DFT results

CaHf7O15 in P1; DFT-r2SCAN; CBM effective mass: 11.00 m₀
C20H24Cd2Cl4N2O4 in P-1; r2SCAN+rVV10; CBM effective mass: 10.00 m₀
NaPuAs2O7 in P1; DFT-r2SCAN; CBM effective mass: 34.00 m₀
La2MnO2Se2 in Cmc21; DFT-r2SCAN; CBM effective mass: 0.74 m₀
cubic CsPbBr3 in Pm-3m; r2SCAN+rVV10; CBM effective mass: 0.27 m₀
K3TlU2Te6 in C2/m; r2SCAN+rVV10; CBM effective mass: 46.00 m₀
C$_{10}$H$_{13}$BrN$_2$O$_4$ in P2$_1$; r2SCAN+rVV10; CBM effective mass: 11.00 m₀
Cs$_2$SrV$_4$O$_{12}$ in P4/mmm; DFT-r2SCAN; CBM effective mass: 3.30 m₀
KFeNpN$_3$ in P$\bar{1}$; DFT-r2SCAN; CBM effective mass: 1.90 m₀
NaTl(BF4)2 in P-3; DFT-r2SCAN; CBM effective mass: 0.93 m₀
RbCaH$_2$F in P4/mmm; DFT-r2SCAN; CBM effective mass: 0.52 m₀
AgVP2O7 in P21/c; r2SCAN+U; CBM effective mass: 34.00 m₀
CsInSb in C2/m; r2SCAN+rVV10; CBM effective mass: 0.20 m₀
TlTcF$_6$ in R$\bar{3}$m; DFT-r2SCAN; CBM effective mass: 2.60 m₀
Fr$_2$SiF$_6$ in Fm$\bar{3}$m; DFT-r2SCAN; CBM effective mass: 0.47 m₀
Na3LiCuTeO6 in C2; DFT-r2SCAN; CBM effective mass: 8.90 m₀
BaCaTe2 in C2/m; r2SCAN+rVV10; CBM effective mass: 0.39 m₀
C6H16GeI2P2 in P-1; r2SCAN+rVV10; CBM effective mass: 1.00 m₀
CsSrMnS4 in P21/m; r2SCAN+rVV10; CBM effective mass: 1.30 m₀
Hg$_2$PBr in Pmma; r2SCAN+rVV10; CBM effective mass: 0.18 m₀
Gd7CoI12 in P1; r2SCAN+rVV10; CBM effective mass: 34.00 m₀
CuCoFeF6 in P42nm; r2SCAN+U; CBM effective mass: 7.10 m₀
scheelite-type KTcO4 in I41/a; DFT-r2SCAN; CBM effective mass: 3.50 m₀
KAgPu2S4 in Cmcm; DFT-r2SCAN; CBM effective mass: 6.20 m₀
KU$_2$(PO$_4$)$_3$ in R$\bar{3}$c; r2SCAN+U; CBM effective mass: 13.00 m₀
CsCu(SO$_4$)$_2$ in C2/m; DFT-r2SCAN; CBM effective mass: 5.70 m₀
ScNbNi$_2$Sn$_2$ in R3m; DFT-r2SCAN; CBM effective mass: 0.84 m₀
C$_{15}$H$_{13}$MnNO$_5$ in P$\bar{1}$; r2SCAN+rVV10; CBM effective mass: 3.70 m₀
Sr$_2$InRhO$_5$ in Cmc2$_1$; DFT-r2SCAN; CBM effective mass: 0.73 m₀
Y$_2$WO$_6$ in P2$_1$2$_1$2$_1$; DFT-r2SCAN; CBM effective mass: 4.40 m₀
SrCaO$_2$ in I4$_1$/amd; DFT-r2SCAN; CBM effective mass: 0.56 m₀
C$_{13}$H$_{16}$O$_3$ in P2$_1$; r2SCAN+rVV10; CBM effective mass: 15.00 m₀